DFT results

In2TeSe (P-6m2), gallium-for-indium substitution (next to 1 In and 3 Te), 1 out of 16 by rev-vdW-DF2 -> substitution energy -0.07 eV